Calculated properties

IrV2Se6 (P-1) / r2SCAN+rVV10 / density of states at the Fermi level: 0.27 per eV per atom
divanadium nitride (V2N) (Pbcn, #60) / DFT-r2SCAN / main component Vzz of the EFG tensor at V: -2.79 ×10²¹ V/m² / (Vxx − Vyy)/Vzz at the V site: 0.36 / magnitude of the V quadrupole coupling constant: 3.51 MHz / V NQR frequency ν_NQR (highest line): 0.741 MHz / main component Vzz of the EFG tensor at N: -0.19 ×10²¹ V/m² / (Vxx − Vyy)/Vzz at the N site: 0.62
palladium silicide (Pd2Si) (R-3m, #166) / DFT-r2SCAN / density of states at the Fermi level: 0.22 per eV per atom
BaAg2K2Cl6 (C2/m, #12) / DFT-HSE06 / calculated band-gap energy: 4.4 eV
MnLi4O4 (P-1, #2) / r2SCAN+U / m*_DOS (electrons): 2.1 m_e / effective conduction band density of states (300 K): 7.6e+19 cm⁻³ / energy separation to the next conduction band of the same spin: 0.20 eV / energy separation to the opposite-spin conduction band minimum: 1.61 eV / mh: 3.1 m_e / DOS effective mass m*_DOS (holes): 2.2 m_e
Tl4AtBr3 (Cmmm, #65) / DFT-HSE06 / calculated smallest direct band-gap energy Eg,dir: 2.35 eV / calculated fundamental gap including spin–orbit effects: 1.79 eV / calculated smallest same-k valence-to-conduction gap with SOC: 1.79 eV
NaScB4H16 (Cmcm, #63) / GW (G0W0 from r2SCAN) / calculated band-gap energy: 8.6 eV
Nb2AuCuS4 (P-3m1, #164) / DFT-r2SCAN / volume per atom: 18 A^3/atom
RhY3O (Cmcm, #63) / DFT-r2SCAN / mean Bader effective charge QB of Y: 1.44 e / mean Bader effective charge QB of Rh: -2.67 e / mean Bader effective charge QB of O: -1.56 e
TaHfN3 (Pnma, #62) / DFT-r2SCAN / calculated band-gap energy: 0.2 eV
Rh5CrV2 (Pbam, #55) / DFT-r2SCAN / vanadium 3d occupation number per atom: 3.8 / occupied V 3d band center relative to the Fermi level: -2.44 eV / chromium 3d occupation number per atom: 4.9 / occupied Cr 3d band center relative to the Fermi level: -2.18 eV / rhodium 4d occupation number per atom: 8.2 / occupied Rh 4d band center relative to the Fermi level: -3.24 eV
Zn4Co (I4/m, #87) / DFT-r2SCAN / R at λ = 450 nm: 64 % / R at λ = 550 nm: 60 % / R at λ = 633 nm: 61 % / R at λ = 650 nm: 61 %